Calculations on Ta₇BS₂ in I4/mmm, no. 139 with r²SCAN+rVV10 yield a shear elastic modulus of 74 GPa and a Young's modulus E of 182 GPa.